First-principles data

DFT-r2SCAN predicts that schafarzikite-type zinc antimonite has a calculated band gap of 3.0 eV.
Boltzmann equation in r²SCAN+U, with La's mass set to 52 predicts that LaCrO3 in Pnma (temperature: 600, mass of: La, mass: 52.0) has a mean width of the phonons, as a share of their frequency, at 600 K by the Boltzmann equation in r2SCAN+U, with one element's mass changed of 3.86 %, a share of the lattice thermal conductivity that is tunnelling between modes at 600 K by the Boltzmann equation in r2SCAN+U, with one element's mass changed of 19.97 %, a share of the heat-carrying phonons' scattering that is by four-phonon collisions at 600 K by the Boltzmann equation in r2SCAN+U, with one element's mass changed of 12.9 % and a free path beyond which half of the heat is carried at 600 K by the Boltzmann equation in r2SCAN+U, with one element's mass changed of 13.6 nm.
DFT-HSE06 predicts that trigonal Bi2LaTe4I in P3m1, No. 156 (carriers: electrons) has a least vertical distance from the electrons' band to the next, near its edge, in HSE06, up to 5 eV of 0.07 eV.
DFT-r2SCAN predicts that Zr3B4S in P-6m2 has an energy of formation of -1.2 eV per atom.
Boltzmann equation in the hybrid HSE06 predicts that trigonal HfCrSbO6 in P-31c, No. 163 (temperature: 300) has a mean width of the phonons, as a share of their frequency, at 300 K by the Boltzmann equation in HSE06 of 0.75 % and a share of the lattice thermal conductivity that is tunnelling between modes at 300 K by the Boltzmann equation in HSE06 of 1.43 %.
DFT-r2SCAN gives trigonal Sm2O4 in P-3m1, No. 164 an energy of formation of -3.0 eV per atom.
DFT-r2SCAN predicts that the (001) face of tetragonal BeNiMn2 in P4/nmm, No. 129 has a surface energy of 2.4 J/m².
r²SCAN+rVV10 predicts that stannite-type HgCu2SiTe4 has a net moment of 0.0 μB per atom.
Boltzmann equation in r²SCAN predicts that Be3WN4 in P-43m (temperature: 300) has a mean lattice thermal conductivity in r2SCAN at 300 K of 54.4 W/(m K), a lattice thermal conductivity in its worst direction at 300 K by the Boltzmann equation in r2SCAN of 54.41 W/(m K), a ratio of the best direction's lattice thermal conductivity to the worst's at 300 K by the Boltzmann equation in r2SCAN of 1.00, a mean width of the phonons, as a share of their frequency, at 300 K by the Boltzmann equation in r2SCAN of 0.43 % and a share of the lattice thermal conductivity that is tunnelling between modes at 300 K by the Boltzmann equation in r2SCAN of 0.64 %.
r²SCAN+rVV10 gives monoclinic Sn7Au6Si3P12 in C2, No. 5 a lattice thermal conductivity in its best direction at 300 K by the Boltzmann equation in r2SCAN of 0.38 W/(m K).
DFT-PBEsol gives the (10-14) face of rhombohedral RhNb2C in R-3m, No. 166 a work function of 4.2 eV.
r²SCAN+rVV10 predicts that monoclinic Sn2PbGeTe4 in Cm, No. 8 has a shear modulus of 22 GPa and a Young's modulus of 54 GPa.
DFT-HSE06 predicts that rhombohedral Sn3Ba2O8 in R-3m, No. 166 has a calculated band gap of 3.6 eV.
DFT-r2SCAN gives the (101) face of orthorhombic BeV2Si3 in C222_1, No. 20 a surface energy of 2.1 J/m².
DFT-HSE06 predicts that orthorhombic ZrMg6S8 in Cmmm, No. 65 has a calculated least direct gap of 2.92 eV, a density of 2.91 g/cm³ and an energy above competing phases of 27 meV/atom.
DFT-HSE06 predicts that rhombohedral YSi8O in R-3m, No. 166 has a calculated least direct gap of 2.03 eV.